Computed values

| Formula | Symmetry | System | Functional | Remark | Result |
|---|---|---|---|---|---|
| Y4GaTeSe2 | #10 | V_Y (q = 0) (next to 1 Ga, 3 Se and 2 Te), 32-atom supercell | DFT (LDA) | - | density of states within about 0.4 eV of the Fermi energy 0.392 states/eV per atom |
| NbRhCo4 | #216 | Fe_Co, 1 out of 16 | DFT (r2SCAN) | - | density of states within about 0.4 eV of the Fermi energy 0.939 states/eV per atom; spin polarization around the Fermi energy -56.32 %; total magnetization of the cell 29.37 Bohr magnetons; maximum site-projected spin moment 2.865 Bohr magnetons |
| WPt2 | #71 | Cd_W, 1 out of 9 | DFT (PBEsol) | - | density of states within about 0.4 eV of the Fermi energy 0.540 states/eV per atom |
| HfTiTe4 | #10 | Y_Hf, 1 out of 4 | optB88-vdW | - | density of states within about 0.4 eV of the Fermi energy 0.356 states/eV per atom |
| AgCu7 | #65 | Li_Ag, 1 out of 4 | r²SCAN+D3(BJ)-ATM | - | density of states within about 0.4 eV of the Fermi energy 0.281 states/eV per atom |
| HfZr3O | #166 | F_O, 1 out of 7 | DFT (PBEsol) | - | density of states within about 0.4 eV of the Fermi energy 0.851 states/eV per atom |
| Y3Cu2Au | #123 | - | vdW-DF2 | - | density of states within about 0.4 eV of the Fermi energy 0.798 states/eV per atom |
| NbPt12Zn3 | #123 | - | r²SCAN-L | - | density of states within about 0.4 eV of the Fermi energy 0.676 states/eV per atom |
| Zr4NiS8 | #12 | - | hybrid DFT (HSE06) | - | density of states within about 0.4 eV of the Fermi energy 0.222 states/eV per atom |
| Hf8C4N | #166 | - | r²SCAN+D3(BJ)-ATM | - | density of states within about 0.4 eV of the Fermi energy 0.338 states/eV per atom |
| Hf4NiPd7Sn4 | #215 | - | DFT (PBEsol) | - | density of states within about 0.4 eV of the Fermi energy 0.422 states/eV per atom; maximum zone-centre vibrational frequency of the computational cell 179.7 cm-1 |
| Fe2Ni10AsP | #139 | - | WC | - | density of states within about 0.4 eV of the Fermi energy 0.633 states/eV per atom; spin polarization around the Fermi energy -34.85 %; maximum site-projected spin moment 3.054 Bohr magnetons |
| Y2PtN2 | #139 | O_N, 1 out of 10 | DFT (r2SCAN) | - | density of states within about 0.4 eV of the Fermi energy 0.156 states/eV per atom |
| Cr2Ru | Fd-3m | neutral He interstitial, 24-atom cell | DFT (PBEsol) | - | density of states within about 0.4 eV of the Fermi energy 0.791 states/eV per atom |
| Mg9LaRh3 | #2 | V_Rh (q = 0) (next to 10 Mg), 26-atom supercell | DFT (r2SCAN) | - | density of states within about 0.4 eV of the Fermi energy 0.593 states/eV per atom |
| Rh4CuZnGa2 | #123 | - | r²SCAN+D3(BJ)-ATM | doubtful: the average over energy may be far from the value at the Fermi level itself, and can even change the other way | density of states within about 0.4 eV of the Fermi energy 0.583 states/eV per atom |